Crystal  Symmetry  Method  Result
C6H9InF3NO  P21/c  rVV10  computed band gap Eg 3.7 eV
NbWNi2Rh2  Imm2  PBEsol  minimum optical phonon frequency ω_min at the Γ point (imaginary modes negative) -70.83 cm-1
Sn4Ge2S3Te3  P3m1  PBEsol  formation energy per atom -0.3 eV atom⁻¹
cesium magnesium iodide Cs2MgI4  P21/m  PBEsol  mean Mg-site bond distance (CN = 4) 2.715 Å